## BaZnIn3 in I4mm
r²SCAN results
Ba 5d partial density of states at the Fermi level per eV per Ba atom: 0.40
Zn 3d partial density of states at the Fermi level per eV per Zn atom: 0.009
In 5s partial density of states at the Fermi level per eV per In atom: 0.058
In 5p partial density of states at the Fermi level per eV per In atom: 0.37

## Sr$_{3}$Rh$_{2}$Au$_{2}$Ge$_{4}$ in Immm
r²SCAN results
Sr 4d partial density of states at the Fermi level per eV per Sr atom: 0.36
Rh 4d partial density of states at the Fermi level per eV per Rh atom: 0.43
Au 5d partial density of states at the Fermi level per eV per Au atom: 0.055
Ge 4s partial density of states at the Fermi level per eV per Ge atom: 0.019
Ge 4p partial density of states at the Fermi level per eV per Ge atom: 0.35

## YSnGe in Cmcm
r²SCAN results
Y 4d partial density of states at the Fermi level per eV per Y atom: 0.51
Sn 5s partial density of states at the Fermi level per eV per Sn atom: 0.035
Sn 5p partial density of states at the Fermi level per eV per Sn atom: 0.39
Ge 4s partial density of states at the Fermi level per eV per Ge atom: 0.020
Ge 4p partial density of states at the Fermi level per eV per Ge atom: 0.21

## BaSrIrSi in R3m
r2SCAN+rVV10 results
Ba 5d partial density of states at the Fermi level per eV per Ba atom: 0.85
Sr 4d partial density of states at the Fermi level per eV per Sr atom: 0.65
Ir 5d partial density of states at the Fermi level per eV per Ir atom: 0.72
Si 3p partial density of states at the Fermi level per eV per Si atom: 0.69